Computed values

1. Ga4GeSb2Te [I-42m]: derived from AMSET without the carriers' screening of phonons (r2SCAN's bands fitted to HSE06's, with spin-orbit coupling), and from the phonons' Boltzmann equation (r2SCAN+rVV10) ZT_max (p-type, T = 300 K, calculated κ_ph) 0.0435
2. YCu2ScTe4 [P3m1], temperature: 300: derived from AMSET without the carriers' screening of phonons (r2SCAN's bands fitted to HSE06's, with spin-orbit coupling), and from the phonons' Boltzmann equation (r2SCAN+rVV10) ZT_max (p-type, T = 300 K, calculated κ_ph) 0.064